Crystal  Space group  Theory  Remark  Energy of mixing from BaTa2F6 and BaNb2F6 in the P-31m structure [meV/atom]
trigonal BaTaNbF6  P312, trigonal  MS2  doubtful: it includes the strain energy of another functional's geometry  -2.421